At the r²SCAN+rVV10 level, interstitial H near the interface of amorphous HfO2 on monolayer MoS2 (0.2 Å into the amorphous HfO2 from interface 1, bonded to 1 O at charge +1, bonded to 1 Hf at charge -1) (remark: one site in one model; one charge is only metastable; the same calculation in HSE06 missed its lab check) shows an ε(+1/-1) − E_VBM (monolayer MoS2) of 2.29 eV.